When a neutral Ta monovacancy in Ti₃Ta₂Ge₃ (P6₃/mcm) (32-atom cell) is calculated with DFT-PBEsol, the density of states within about 0.4 eV of the Fermi energy is 0.717 states/eV per atom.
We ran DFT-HSE06 on a neutral C monovacancy (site 2 of 5) in V₂Ti₂MoC₅ (R3m) (40-atom cell) (remark: doubtful: the cells may differ in a second way, such as a distortion that only some of them made, so their differences needn't come from the stated change) and found that its density of states within about 0.4 eV of the Fermi energy is 0.288 states/eV per atom.